First-principles data

cubic MnNb (Pm-3m, No. 221) / r²SCAN (remark: without LO-TO splitting) / top optical phonon 244 cm-1
Ba6MgZnO8 (R32) / MACE-MPA-0 (machine-learned potential) (remark: without LO-TO splitting) / top optical phonon 615 cm-1